## Mn3MoRu2 (space group P4/mmm)
r2SCAN results
remark: doubtful
density: 9.312 g/cm³
mean distance to the nearest neighbour: 2.608 Å
lattice constant a: 3.052 Å
lattice constant c: 8.859 Å
mean distance from the Mn site to its 8 nearest neighbours: 2.615 Å

## Ba3MgCd2O6 (space group C2)
HSE06 results
density: 5.633 g/cm³
mean distance to the nearest neighbour: 2.182 Å
lattice constant a: 10.32 Å
lattice constant b: 6.131 Å
lattice constant c: 7.054 Å
β of the conventional cell: 91.42 °

## hexagonal Zr-Zn-In compound ZrZnIn (space group #194)
r2SCAN results
density: 7.729 g/cm³
mean distance to the nearest neighbour: 2.780 Å
mean distance from Zn to its 11 nearest neighbours: 2.993 Å

## trigonal SnGe4C (space group #156)
r2SCAN results
density: 5.520 g/cm³
mean distance to the nearest neighbour: 2.269 Å
lattice constant a: 3.884 Å
lattice constant c: 9.698 Å
mean distance from the C site to its 4 nearest neighbours: 2.225 Å

## tetragonal Lu-Ta-Ru compound LuTa2Ru3 (space group #123)
r2SCAN results
density: 14.08 g/cm³
mean distance to the nearest neighbour: 2.736 Å
lattice constant a: 3.187 Å
lattice constant c: 9.753 Å
mean distance from the Lu site to its 12 nearest neighbours: 2.995 Å

## rhombohedral ZnGeO3 (space group #167)
r2SCAN results
density: 5.571 g/cm³
mean distance to the nearest neighbour: 1.794 Å
lattice constant a: 5.164 Å
lattice constant c: 14.41 Å
mean distance from the Ge site to its 3 nearest neighbours: 1.718 Å

## orthorhombic MoGeSi (space group #65)
r2SCAN results
density: 7.666 g/cm³
mean distance to the nearest neighbour: 2.617 Å
lattice constant a: 4.616 Å
lattice constant b: 8.003 Å
lattice constant c: 4.613 Å
mean distance from the Mo site to its 10 nearest neighbours: 2.659 Å

## Sn4Pb2SeTe5 (space group P3m1)
PBEsol results
density: 7.172 g/cm³
mean distance to the nearest neighbour: 3.115 Å
lattice constant a: 4.441 Å
lattice constant c: 21.77 Å
mean distance from the Pb site to its 6 nearest neighbours: 3.177 Å